HISS run on an O vacancy with added 2 H near the interface of amorphous HfO2 on amorphous SiO2, 1.2 Å into the amorphous HfO2 from interface 1 (remark: one site in one model; not checked against measurements) finished: energy required to remove 2 H as free atoms, with the charge staying at 0 = 5.90 eV, passivation energy gain relative to 2 free H atoms (positive = bound), for the Fermi level at E_C in a-HfO2 = 5.90 eV
HISS run on an O vacancy with added 2 H near the interface of SiO2 on GaN(1-100), 0.7 Å into the amorphous SiO2 from interface 1 (remark: one site in one model; includes a wider rearrangement of the stack; not checked against measurements) finished: energy required to remove 2 H as free atoms, with the charge staying at +2 = 7.66 eV, binding energy vs. 2 free H atoms (bound if > 0), Fermi energy at the centre of the GaN gap = 5.73 eV